Calculated properties

With transition-state theory on rev-vdW-DF2//r2SCAN+rVV10, we obtain for the reaction MoO2Cl2 → MoO2Cl* + Cl* at a full inhibitor layer of acetylacetone (enol) (bound by Hacac → C5H7O2* + ½ H2; 2.7 per nm²) on W(110) (clean surface) (in-plane cell area 1.48 nm², pressure of the gas 10 Pa) (remark: not checked against measurements; from a constrained structure, not a true saddle; the top may be a constrained point on the way into the layer; with estimated vibrations) a lg(r_net / s⁻¹) per site, competing pathways excluded, T = 250 °C of -5.4, a lg(r_net / s⁻¹) per site, competing pathways excluded, T = 400 °C of -4.3 and a lg(r_net / s⁻¹) per site, competing pathways excluded, T = 550 °C of -3.6.
With transition-state theory on ωB97M-V//r2SCAN+rVV10, we obtain for the reaction [C2H3O2]* + Ru(tmm)(CO)3 → [C2H3O2]Ru(tmm)(CO)2* + CO (Ru(tmm)(CO)3 = tricarbonyl(trimethylenemethane)ruthenium) at a full inhibitor layer of acetic acid (bound by AcOH + OH* → C2H3O2* + H2O; 3.4 per nm²) on amorphous SiO2 with 4.1×10¹⁴ OH/cm² (in-plane cell area 1.45 nm², pressure of the gas 10 Pa) (remark: not checked against measurements; an unconfirmed saddle; one patch of a glass that a learned potential made; the slab has a lower form; with estimated vibrations) a lg(r_net / s⁻¹) per site, competing pathways excluded, T = 150 °C of -14.8, a lg(r_net / s⁻¹) per site, competing pathways excluded, T = 250 °C of -12.3 and a lg(r_net / s⁻¹) per site, competing pathways excluded, T = 350 °C of -10.6.